First-principles data

We ran DFT-PBE on the (110) facet of orthorhombic tridymite (silicon dioxide) (C222_1) (4.4 Å film) and found that its IP is 8.3 eV. When SiO2 (amorphous) is measured, the ionisation energy is 9.4 eV.

When a substitutional Bi impurity at the Sr site in Sr2ZnN2 (I4/mmm) (1 in 10) is calculated with mBJ, the cell spin magnetic moment is 1 μ_B and the largest atomic spin magnetic moment is 0.296 μ_B.

We ran PBE+rVV10L on GeSb2Te4 (GST-124) (R-3m) (remark: doubtful) and found that its density of states within about 0.2 eV of the Fermi energy is 0.322 states/eV per atom.

We ran DFT-PBEsol on the (11-20) facet of VGe2Sb (R3m) (5.5 Å film) and found that its vacuum work function is 4.3 eV.

When Rb2PdAgF6 (I4/mmm) is calculated with DFT-PBEsol, the softest optical mode frequency at q = 0 (negative if unstable) is 44.73 cm^-1.

When ordered Sn0.2Ge0.8S0.2Te0.8 (Cm) is calculated with GLLB-SC, the hole effective mass mh* harmonically averaged over directions is 0.173 m0.

We ran PBE+D3(BJ) on the (100) surface of Au3In (Pmmn) (9.4 Å film) and found that its vacuum work function is 4.7 eV.

We ran r2SCAN+D3(BJ) on InTeI (P2_1/c) and found that its mean layer spacing is 7.252 angstrom.